Formula	Symmetry	Case	observed	Theory	Remark	Average electron effective mass [m0]
InAlO3	-	nanosheet, using the GaAlO3 cell parameters	-	LAK	-	0.58
monoclinic YScAlInN4	No. 8	-	-	GLLB-SC	-	0.27
2H-copper gallium oxide	-	+3% isotropic strain within the (0001) plane	-	WC	-	0.48
low quartz (silica)	-	at 3 GPa	SiO2 (amorphous): electron mass = 0.5 m_e (film, tunnelling effective mass, thermally grown thin oxide, Fowler-Nordheim tunnelling)	DFT-LDA	-	0.48
monoclinic ScLuTa2O8	No. 3	+1.5% [001] uniaxial strain	-	GGA-PBEsol	doubtful	2.07
hexagonal Li8GeO6	No. 185	+4.5% [1-100] uniaxial strain	-	DFT-LDA	-	0.63
hexagonal ordered W0.5Mo0.5Se2	No. 187	-	-	r²SCAN	-	0.49
rhombohedral Sc2In2GaN5	No. 160	-0.5% isotropic strain within the (0001) plane	-	GGA-PBEsol	-	0.36
monoclinic Sc2TaNbO8	No. 3	-	-	r²SCAN	-	2.03
BaCl2	P-62m	-1.5% uniaxial strain along [11-20], other dimensions held	-	GGA-PBEsol	-	0.59
monoclinic K4CuAgP2	No. 12	-	-	GGA-PBE	-	0.39
orthorhombic ordered GeS0.5Se0.5	No. 31	+0.8% isotropic strain within the (010) plane	-	rev-vdW-DF2	doubtful	0.27
BaCaTi2O6	P4mm	+3% biaxial strain in the (001) plane, other dimensions held	-	MS2	doubtful	0.81
rhombohedral Ga2AlN3	No. 146	-	-	DFT-LDA	-	0.23
MoSeTe	-	nanosheet, uniaxial strain εyy = +1.5%, y in-plane and ⊥ shortest lattice vector	-	GGA-PBEsol	-	0.58
orthorhombic perovskite magnesium metagermanate	-	-1.5% [001] uniaxial strain	-	GGA-PBEsol	-	0.39
trigonal ordered Na0.5Li0.5S	No. 156	+0.75% isotropic strain within the (0001) plane	-	WC	-	0.53
monoclinic ordered GeS0.5Se1.5	No. 5	-	-	PBE+D3	-	1.06
Sc2InBN4	R-3m	-	-	GGA-PBEsol	-	0.59
trigonal ordered AlSe0.75S0.25	No. 156	using the Ga4Se3S cell parameters	-	PBE+D3(BJ)	-	0.44
hexagonal TiSiC2	No. 186	-	-	r²SCAN	-	0.40
rhombohedral ordered MgS0.5Se0.5	No. 166	+2.4% isotropic strain within the (11-20) plane	-	GGA-PBE	doubtful	0.31
cubic cesium auride	No. 221	-1.5% [111] uniaxial strain	-	GGA-PBEsol	-	0.19
cubic CsKTeCl6	No. 216	uniaxial ε_[110] = +2%, ε⊥ = 0	-	GGA-PBEsol	doubtful	0.68
ScSbS3	-	sheet	-	GGA-PBEsol	-	0.28
orthorhombic Pb4SnSeTe4	No. 44	+1.2% [001] uniaxial strain	-	GGA-PBE	-	0.15
tetragonal Cs3MgBr5	No. 140	-	-	PBEsol+U	-	0.34
monoclinic Na3AlP2	No. 15	-3% isotropic strain within the (001) plane	-	GLLB-SC	-	0.56
orthorhombic BaSrHf2O6	No. 44	-	-	mBJ	-	0.66
CaSO4	F-43m	-1% uniaxial strain along [111]	-	GGA-PBE	-	0.70
monoclinic ordered WS1.25Se0.75	No. 6	(001) biaxial strain, ε∥ = +3%, ε⊥ = 0	-	GFN1-xTB (tight binding)	doubtful: it relaxed to a cell whose proportions differ from the given one's by over 8%	0.58
hexagonal SiSbAsO7	No. 173	at 10 GPa	-	GGA-PBE	-	0.45